At the r2SCAN level, thortveitite-type dicobalt diphosphate (↑↑↓ spin order) shows a net spin moment of 0.2 μB per atom. According to r2SCAN, AgCu2Al (No. 6) (ε_[010] = +2.4%, uniaxial) has a cell parameter a of 4.469 Å, a b-axis lattice constant of 2.846 Å, a c lattice constant of 8.972 Å, a ρ of 7.853 g/cm3, a mean nearest-neighbor separation of 2.570 Å and a smallest first-neighbour distance of copper of 2.508 Å. According to r2SCAN, Cu2HgPbS3Se (No. 8) has an atomic volume of 23 Å^3/atom. At the r2SCAN level, Mn6ZnSnN2 (No. 123) (ε_[100] = +1%, uniaxial) shows a c lattice constant of 8.058 Å, a ρ of 6.847 g/cm3, a mean nearest-neighbor separation of 2.170 Å, a smallest first-neighbour distance of nitrogen of 1.983 Å, a largest N–ligand distance in the first coordination shell of 2.046 Å and a mean transverse strain ε_trans of -0.257 %.